## La3 Sc1 Te6 Y2 (P-1), iodine-on-tellurium substitution (I_Te) (next to 3 La, 1 Sc and 2 Y), 1 of 18 replaced
DFT-r2SCAN results
DOS near E_F (about ±0.4 eV): 0.686 states/eV per atom